DFT results

Formula & Case & Theory & Frozen-ion piezoelectric stress coefficient e33 [C m⁻²] & Internal-strain contribution to the piezoelectric constant e33 [C m⁻²] & Clamped-ion elastic constant C33 [GPa] \\
\hline
wurtzite Al$_{0.75}$Sc$_{0.25}$N with 8.33% Y on the cation sublattice & (0001) film at +1% biaxial strain, one quasi-random Al32Sc12Y4N48 cell, single domain & r2SCAN+rVV10 & -0.43 & 3.07 & 353 \\
Ba-doped polar orthorhombic ZrO$_2$ (Pca2₁) with Ba on 3.12% of cation sites and charge-compensating vacancies on 1.56% of O sites & (111) film at -3% biaxial strain, one quasi-random Zr31BaO63 cell, single domain, axis 1 the long one and 3 along the polarization as counted from fluorite & r2SCAN+rVV10 & 0.59 & -3.49 & 435 \\
polar orthorhombic (Pca21) Hf0.5Zr0.5O2 with Ba on 3.12% of the cation sites and compensating vacancies on 1.56% of the O sites & (111) film at +2% biaxial strain, one quasi-random Zr16Hf15BaO63 cell, single domain, axis 1 the long one and 3 along the polarization as counted from fluorite & r2SCAN+rVV10 & 0.59 & -2.04 & 407 \\
wurtzite AlN with 4.17% B on the cation sublattice & (0001) film at -2% biaxial strain, one quasi-random Al46B2N48 cell, single domain & r2SCAN+rVV10 & -0.54 & 1.63 & 528 \\